Computed values

At the PBEsol level, YPd₅Sb [P4/mmm] shows a mean density of states in a window of roughly ±0.2 eV centred on EF of 0.233 states/eV per atom, a GH of 50.23 GPa, a modulus of elasticity (Hill average) of 135.1 GPa, an elastic constant C11 of 192.8 GPa, an elastic constant C12 of 115.4 GPa and an elastic constant C13 of 123.6 GPa.
According to PBEsol, V5RhGa2 [P-4m2] has a mean density of states in a window of roughly ±0.2 eV centred on EF of 0.664 states/eV per atom.
At the r2SCAN level, IrCu₄Al₅ [P4/m] shows a mean density of states in a window of roughly ±0.2 eV centred on EF of 0.233 states/eV per atom.
According to SCAN, TiVS2Te2 [P-6m2] (on the lattice of TiMoS2Te2) has a mean density of states in a window of roughly ±0.2 eV centred on EF of 0.553 states/eV per atom, a spin polarisation near the Fermi level of 25.98 % and a maximum spin magnetic moment on a single atom of 1.318 μB.
According to WC, epsilon-Ni₃N (+1.2% biaxial strain parallel to (101̄0)) has a mean density of states in a window of roughly ±0.2 eV centred on EF of 0.619 states/eV per atom.
At the r2SCAN level, Ga₂AlNAs₂ [Cm] shows a mean density of states in a window of roughly ±0.2 eV centred on EF of 0.017 states/eV per atom.
According to optB88-vdW, ZrMoN [P4/nmm] has a mean density of states in a window of roughly ±0.2 eV centred on EF of 0.430 states/eV per atom.
According to r2SCAN+rVV10, AgZr2Al [P4/mmm] has a mean density of states in a window of roughly ±0.2 eV centred on EF of 0.801 states/eV per atom and an average electron speed at the Fermi level of 3.630 10⁵ m/s.